Simulation summary

At the DD-PBE0 on HSE06 geometries level, Bi on Hf's site in monoclinic HfO2 (P21/c) (charge 0, spin 1/2, about C1 symmetry, nucleus: Hf with 7 O at 2.03 to 2.24 Å, 3.93 Å from the atom with the most spin) (remark: this charge is never the stable one; the isotropic part lacks core polarization) shows an A_iso(¹⁷⁷Hf) of 5.39 MHz and a dipolar ¹⁷⁷Hf hyperfine coupling constant T (A∥ = a_iso + 2T) of 1.14 MHz.
At the G0W0@ωB97X-D3(BJ)//ωB97X-D3(BJ) level, gaseous Me2C=CH2 (name: isobutene) shows a binding energy of occupied level 1, counted from the highest, with levels of like energy grouped of 9.5 eV, a binding energy of occupied level 2, counted from the highest, with levels of like energy grouped of 12.2 eV, a binding energy of occupied level 3, counted from the highest, with levels of like energy grouped of 13.1 eV, a binding energy of occupied level 4, counted from the highest, with levels of like energy grouped of 13.5 eV, a binding energy of occupied level 5, counted from the highest, with levels of like energy grouped of 13.9 eV and a binding energy of occupied level 6, counted from the highest, with levels of like energy grouped of 15.2 eV.
At the r²SCAN with half a core hole level, an O atom (neighbours Ga at 1.79 Å (which has 4 O), In at 2.00 Å (4 O); 2.5 Å from the defect) at an O vacancy (charge +2; the missing O was bonded to 4 Ga; nearest metals Ga at 2.2 Å, Ga at 2.3 Å, Ga at 3.1 Å, Ga at 3.1 Å and Ga at 3.1 Å) in amorphous In-Ga mixed oxide with a molar In-to-Ga ratio of 1:5 (remark: such values missed their lab check; a learned potential made the glass; includes a lasting rearrangement of the glass) shows an O K-edge absorption onset shift relative to the same atom without the defect of -1.84 eV and an O K-edge absorption centroid shift relative to the same atom without the defect of -0.47 eV.
At the PBEsol on r²SCAN geometries level, beryllium diffusing by the vacancy mechanism in orthorhombic Mo2C (Pbcn, orthorhombic) (on the Mo site, paired with a V_Mo, axes a < c < b) (remark: not checked against measurements) shows an impurity–vacancy binding energy (positive if attractive) of 0.29 eV.
At the r2SCAN meta-GGA level, a Ga atom (bonded to 4 O; 3.61 Å from the defect) at an O vacancy (charge 0; the missing O was bonded to 4 Zn; nearest metals Zn at 1.5 Å, Zn at 1.7 Å, Zn at 2.4 Å, Zn at 2.9 Å and Zn at 3.0 Å) in amorphous Ga-Zn mixed oxide with a molar Ga-to-Zn ratio of 1:5 (remark: not checked against measurements; a learned potential made the glass; includes a lasting rearrangement of the glass; with the core hole its sign may differ) shows a Ga 1s XPS binding energy shift (initial-state approximation) referenced to the mean of all Ga sites in the defect-free film of -0.16 eV and a Ga 1s binding energy shift without final-state effects, relative to the same atom in the absence of the defect of 0.08 eV.
According to harmonic transition-state theory on optB88-vdW//rev-vdW-DF2, the W(CO)5* fragmentation step giving W(CO)4* + CO* on an W(110) slab (remark: the same calculation in rev-vdW-DF2 missed its lab check on barriers; a ligand is bound by another atom than usual; the barrier may be too low, as DFT didn't follow the whole path) has a log10 of the reverse rate coefficient in s⁻¹ per surface site at 300 °C, for unit coverages of the reacting species of 8.4.
At the ωB97M-V/SMD//B3LYP-D4 with no outer waters and a literature proton hydration energy level, the aqueous deprotonation with ligand loss [Co(C4H4O6)(H2O)4]⁺ → [Co(C4H3O6)(H2O)3] + H2O + H⁺ (ligand, in any protonation state: L-tartrate) (remark: this method missed its lab check; the method's mean absolute error on like measurements is 4.1 log units) shows a pKa value at 25 °C of -4.0 and a standard Gibbs free energy change for the reaction at 25 °C of -22.7 kJ/mol.
At the HSE06 hybrid DFT level, C on O's site next to interstitial K in alpha-quartz SiO2 (P3221) (net spin 2 μB at charge +1 and 1 μB at charge 0, in a metastable form at charge +1) (remark: a lower electronic state was found; such energies were too low in their lab check) shows a vertical emission energy for radiative electron capture at charge state +1 of 4.23 eV, an E_opt (vertical), electron photoionization to the conduction band from charge 0 of 7.59 eV, a classical (Franck-Condon) emission energy for radiative hole capture at charge 0 of 0.24 eV and a vertical valence-band-to-defect transition energy, initial charge +1 of 3.59 eV.